β-Si$_3$N$_4$(0001) with a mixed termination of 6.0 NH$_2$ nm⁻² and 6.0 NH nm⁻², etch step (*N)2GeF2 + H2O(g) → (*N)GeF2(OH) + *NH (H2O breaking the Ge-N back bond; once the site has reacted with 1 HF; Ge in place of the reacting Si atom; the site also has a dative bond to *NH2), simulation cell of 1.50 nm²
functional: r2SCAN+rVV10
vibrational zero-point correction to ΔE‡ with respect to the pre-reaction adsorption complex: -0.08 eV
zero-point energy correction to the TS energy with respect to the isolated reactants: 0.03 eV
zero-point vibrational energy (ZPVE) correction to the pre-reaction adsorption energy: 0.1 eV
change in zero-point energy from the separated reactants to the product: 0.11 eV